DFT results

At the r2SCAN+rVV10 level, the band of the torsion of CH3 bonded to N (mixed with the skeletal bend at Hf bonded to three N and two O; 3 modes per cell) at the reacting site after the step O-H* + Hf(NMe2)4 → O-Hf(NMe2)3* + HNMe2 on (101̄0) face of AlN whose topmost Al atoms each carry one OH and whose topmost N atoms each carry one H (0.9 nm² cell) (remark: noisy force constants; the product may have lower forms; less sure, as it couples to atoms that were held) shows an intensity-weighted mean harmonic frequency of 331 cm-1 and an ω_harm (D in place of H) of 282 cm-1.
At the r2SCAN+rVV10//rev-vdW-DF2 level, the reaction CH* → C* + H* on Al-terminated Al3Ti(110) precovered with 10.7 C per nm² (1.4 nm² cell) (remark: the same calculation in rev-vdW-DF2 missed its lab check on clean surfaces' barriers; the layer has a lower arrangement that the search missed; the surface itself rearranges; counts from the reactant's rearranged layer; may include a further rebuilding of the surface) shows a transition-state destabilisation relative to the clean surface, both energies referenced to the gas (positive = less stable) of -0.29 eV.
At the DD-PBE0 on HSE06 geometries level, a defect pair of yttrium-site aluminum and oxygen-site nitrogen in cubic yttrium sesquioxide (charge 0, spin 1/2, on the Y site with 6 O at a mean 2.28 Å, about C1 symmetry, nucleus: O with 1 Al at 1.85 Å and 3 Y at 2.33 to 2.41 Å, 2.9 Å from the atom with the most spin) shows an isotropic part of the ¹⁷O hyperfine tensor of -5.59 MHz, an anisotropic part b of the ¹⁷O hyperfine interaction (A∥ = a_iso + 2b) of -3.24 MHz, a ¹⁷O CQ of -1.62 MHz and a N↑ − N↓ in the atom's Voronoi cell of 0.018 electrons.
According to r2SCAN + Kubo-Greenwood on PBEsol geometries, W₄₈N₁₂O₄₀ in the amorphous state (melt-quenched, atoms at rest) (remark: this method missed its lab check on glasses; the true value may be far higher, owing to localization; a learned potential made the glass) has a residual dc resistivity of 443 μΩ-cm.